DFT results

With DFT-PBE, we obtain for FeCoPdNi (Pmmm, no. 47) (-3% [010] uniaxial strain) a mean atomic volume of 12.3 Å³/atom.
With DFT-PBEsol, we obtain for PtNi3SiGe3 (Pm, no. 6) (ε_biax = +1.6% in the (001) plane) a D(E) averaged from about 0.2 eV below to about 0.2 eV above EF of 0.297 states/eV per atom, an E_strained − E_unstrained of 5.213 meV/atom and an average in-plane stress (σxx + σyy)/2 (tensile > 0) of 3.840 GPa.